1. ScNi2In (space group Fm-3m): r2SCAN N(E) within ~0.2 eV of E_F 0.583 states/eV per atom, average band velocity magnitude at E_F 5.127 10⁵ m/s